First-principles data

Formula & System & Functional & Remark & Segregation energy at the most favourable site relative to the corresponding bulk TiSi2 site, negative if bound [eV] \\
\hline
Sn replacing Ti at the (113) twin boundary of C54-type TiSi2 & 1.4 solute atoms per nm², with a the shortest axis and c the longest & RPBE & not checked against measurements & -1.88 \\